{"formula": "orthorhombic YOsB2", "sg": "Pnma", "case": "r2SCAN structure, axes b < a < c", "xc": "r2SCAN meta-GGA", "v_F (Fermi-surface average) [×10⁵ m/s]": 2.36}